First-principles data

Compound & Case & Theory & Remark & Result \\
\hline
hydrogenated amorphous silicon carbonitride (SiCN:H) with 39% H (modelled as Si36N22C28H54) & reaction Si-CH3 + H2S → Si-SH + CH4 of one molecule with one Si-CH3 bond, at one 1.87 Å bond picked as typical, with the attacked Si bonded to 1 H and 3 C, and the leaving C to 3 H and 1 Si at angles of 105°, 113° and 114° to the bond, before the molecule comes & r2SCAN+rVV10 & the glass is a bond-switching model & Bader charge on the attacked Si atom 2.74 e; net Bader charge on the departing C -0.72 e \\
amorphous organosilicate dielectric (SiCOH) with a CH2 bridge fraction of 0.25 (model composition Si32C16O48H32) & reaction Si-C + H2 → Si-H + H-C of one molecule with one Si-C bond, at one 1.86 Å bond picked as typical, with the attacked Si bonded to 2 O and 2 C, and the leaving C to 2 H and 2 Si at angles of 107°, 110° and 115° to the bond, with the molecule beside it, before it reacts & r2SCAN+rVV10 & the glass is a bond-switching model & Bader charge on the attacked Si atom 3.04 e; net Bader charge on the departing C -1.39 e; Bader charge on the attacking H atom of the molecule -0.01 e; net Bader charge on the transferring H 0.00 e \\
amorphous SiOC (9 at.% C, no H, modeled as Si42C10O64) & reaction Si-O + NH3 → Si-NH2 + H-O of one molecule with one Si-O bond, at one 1.61 Å bond picked as typical, with the attacked Si bonded to 4 O, and the leaving O to 2 Si at an angle of 122° to the bond, with the molecule beside it, before it reacts & r2SCAN+rVV10 & the glass is a bond-switching model & Bader charge on the attacked Si atom 3.25 e; net Bader charge on the departing O -1.63 e; Bader charge on the N atom of the molecule -1.41 e; net Bader charge on the transferring H 0.48 e \\
amorphous-phase SiO2 & reaction Si-O + H2 → Si-H + H-O of one molecule with one Si-O bond, at one 1.63 Å bond picked as typical, with the attacked Si bonded to 4 O, and the leaving O to 2 Si at an angle of 142° to the bond, before the molecule comes & r2SCAN+rVV10 & a learned potential made the glass & Bader charge on the attacked Si atom 3.28 e; net Bader charge on the departing O -1.63 e \\
amorphous Si40C44H60 (SiC:H, [H] = 42 at.%) & reaction Si-H + H2O → Si-OH + H2 of one molecule with one Si-H bond, at one 1.48 Å bond picked as typical, with the attacked Si bonded to H at 1.48, C at 1.92, C at 1.93 and C at 2.03 Å, and the leaving H to 1 Si, in the product & r2SCAN+rVV10 & the glass is a bond-switching model & Bader charge on the attacked Si atom 2.76 e; Bader charge on the O atom of the molecule -1.46 e \\
amorphous-phase MgSiO3 & reaction Si-O + NH3 → Si-NH2 + H-O of one molecule with one Si-O bond, at one 1.65 Å bond picked for a low transition state, with the attacked Si bonded to 4 O, and the leaving O to 1 Si and 2 Mg at angles of 93° and 113° to the bond, at the transition state & r2SCAN+rVV10 & a learned potential made the glass; other bonds change too; the highest of 2 saddles & Bader charge on the attacked Si atom 3.18 e; net Bader charge on the departing O -1.42 e; Bader charge on the N atom of the molecule -1.62 e; net Bader charge on the transferring H 0.60 e \\
carbon-doped oxide (SiCOH) with two CH3 for every three Si (amorphous Si27C18O45H54 model) & reaction Si-O + H2 → Si-H + H-O of one molecule with one Si-O bond, at one 1.63 Å bond picked for a low product, with the attacked Si bonded to 3 O and 1 C, and the leaving O to 2 Si at an angle of 140° to the bond, before the molecule comes & r2SCAN+rVV10 & the glass is a bond-switching model & Bader charge on the attacked Si atom 3.15 e; net Bader charge on the departing O -1.65 e \\
hydrogenated amorphous silicon carbonitride (a-SiCN:H, 21 at.% H, Si46N32C26H28 cell) & reaction Si-H + NH3 → Si-NH2 + H2 of one molecule with one Si-H bond, at one 1.49 Å bond picked for a low transition state, with the attacked Si bonded to 1 H and 3 C, and the leaving H to 1 Si, before the molecule comes & r2SCAN+rVV10 & the glass is a bond-switching model & Bader charge on the attacked Si atom 2.72 e; net Bader charge on the departing H -0.67 e \\
amorphous SiBCN with 8% H (modelled as Si28B24N54C8H10) & reaction Si-C + H2O → Si-OH + H-C of one molecule with one Si-C bond, at one 2.01 Å bond picked as typical, with the attacked Si bonded to 2 N and 2 C, and the leaving C to 4 Si at angles of 91°, 115° and 117° to the bond, at the transition state & r2SCAN+rVV10 & the glass is a bond-switching model & Bader charge on the attacked Si atom 2.95 e; net Bader charge on the departing C -2.57 e; Bader charge on the O atom of the molecule -1.47 e; net Bader charge on the transferring H 0.62 e \\
silicon-rich amorphous SiN:H containing 13 at.% hydrogen (modeled as Si52N56H16) & reaction Si-Si + HF → Si-F + H-Si of one molecule with one Si-Si bond, at one 2.34 Å bond picked as typical, with the attacked Si bonded to 3 N and 1 Si, and the leaving Si to 3 N and 1 Si at angles of 94°, 101° and 129° to the bond, with the molecule beside it, before it reacts & r2SCAN+rVV10 & the glass is a bond-switching model & Bader charge on the attacked Si atom 2.40 e; net Bader charge on the departing Si 2.24 e; Bader charge on the F atom of the molecule -0.81 e; net Bader charge on the transferring H 0.67 e \\
amorphous SiOCN (hydrogen content 11 at.%, cell composition Si40O40N18C10H14) & reaction Si-N + H2O → Si-OH + H-N of one molecule with one Si-N bond, at one 1.68 Å bond picked for a low transition state, with the attacked Si bonded to 3 O and 1 N, and the leaving N to 1 H and 2 Si at angles of 118° and 125° to the bond, in the product & r2SCAN+rVV10 & the glass is a bond-switching model; the attacked bond doesn't fully break & Bader charge on the attacked Si atom 3.24 e; net Bader charge on the departing N -1.69 e; Bader charge on the O atom of the molecule -1.42 e; net Bader charge on the transferring H 0.46 e \\
amorphous-phase HfSiO4 & reaction Si-O + H2 → Si-H + H-O of one molecule with one Si-O bond, at one 1.6 Å bond picked for a low product, with the attacked Si bonded to 4 O, and the leaving O to 2 Si at an angle of 130° to the bond, in the product & r2SCAN+rVV10 & a learned potential made the glass; the attacked bond doesn't fully break & Bader charge on the attacked Si atom 3.13 e; net Bader charge on the departing O -1.53 e; Bader charge on the attacking H atom of the molecule -0.66 e; net Bader charge on the transferring H 0.67 e \\
amorphous hydrogenated silicon nitride (SiN:H) with 20 atomic percent hydrogen (simulation cell Si44N62H26) & reaction Si-H + HF → Si-F + H2 of one molecule with one Si-H bond, at one 1.49 Å bond picked as typical, with the attacked Si bonded to 1 H and 3 N, and the leaving H to 1 Si, in the product & r2SCAN+rVV10 & the glass is a bond-switching model & Bader charge on the attacked Si atom 3.13 e; Bader charge on the F atom of the molecule -0.87 e \\
amorphous-phase Si2N2O & reaction Si-N + H2O → Si-OH + H-N of one molecule with one Si-N bond, at one 1.79 Å bond picked for a low transition state, with the attacked Si bonded to 4 N, and the leaving N to 3 Si at angles of 93° and 156° to the bond, at the transition state & r2SCAN+rVV10 & a learned potential made the glass & Bader charge on the attacked Si atom 3.11 e; net Bader charge on the departing N -2.20 e; Bader charge on the O atom of the molecule -1.42 e; net Bader charge on the transferring H 0.62 e \\
organosilicate glass (SiCOH) with one methyl group to three Si (modelled as Si30C10O55H30) & reaction Si-O + NH3 → Si-NH2 + H-O of one molecule with one Si-O bond, at one 1.62 Å bond picked as typical, with the attacked Si bonded to 4 O, and the leaving O to 2 Si at an angle of 137° to the bond, with the molecule beside it, before it reacts & r2SCAN+rVV10 & the glass is a bond-switching model & Bader charge on the attacked Si atom 3.27 e; net Bader charge on the departing O -1.64 e; Bader charge on the N atom of the molecule -1.19 e; net Bader charge on the transferring H 0.39 e \\
amorphous SiO2 with one OH group to six Si (modelled as Si36O75H6) & reaction Si-O + NH3 → Si-NH2 + H-O of one molecule with one Si-O bond, at one 1.61 Å bond picked as typical, with the attacked Si bonded to 4 O, and the leaving O to 2 Si at an angle of 156° to the bond, with the molecule beside it, before it reacts & r2SCAN+rVV10 & the glass is a bond-switching model & Bader charge on the attacked Si atom 3.27 e; net Bader charge on the departing O -1.64 e; Bader charge on the N atom of the molecule -1.18 e; net Bader charge on the transferring H 0.40 e \\
amorphous Si36F8O68 representing fluorosilicate glass (SiOF) with 7 at.% F & reaction Si-O + HCl → Si-Cl + H-O of one molecule with one Si-O bond, at one 1.63 Å bond picked for a low transition state, with the attacked Si bonded to 4 O, and the leaving O to 2 Si at an angle of 132° to the bond, with the molecule beside it, before it reacts & r2SCAN+rVV10 & the glass is a bond-switching model & Bader charge on the attacked Si atom 3.28 e; net Bader charge on the departing O -1.63 e; Bader charge on the Cl atom of the molecule -0.35 e; net Bader charge on the transferring H 0.36 e \\
P-doped amorphous SiO2 (PSG) with eight Si atoms for every P atom (simulation cell Si32P4O74) & reaction Si-O + HF → Si-F + H-O of one molecule with one Si-O bond, at one 1.63 Å bond picked for a low transition state, with the attacked Si bonded to 4 O, and the leaving O to 2 Si at an angle of 127° to the bond, in the product & r2SCAN+rVV10 & the glass is a bond-switching model & Bader charge on the attacked Si atom 3.28 e; net Bader charge on the departing O -1.45 e; Bader charge on the F atom of the molecule -0.85 e; net Bader charge on the transferring H 0.65 e \\
Si22C22O33H66 model of organosilicate glass (SiCOH) with a methyl-to-silicon ratio of 1 & reaction Si-CH3 + H2O → Si-OH + CH4 of one molecule with one Si-CH3 bond, at one 1.84 Å bond picked as typical, with the attacked Si bonded to 3 O and 1 C, and the leaving C to 3 H and 1 Si at angles of 109°, 111° and 113° to the bond, at the transition state & r2SCAN+rVV10 & the glass is a bond-switching model & Bader charge on the attacked Si atom 3.19 e; net Bader charge on the departing C -0.63 e; Bader charge on the O atom of the molecule -1.40 e; net Bader charge on the transferring H 0.48 e \\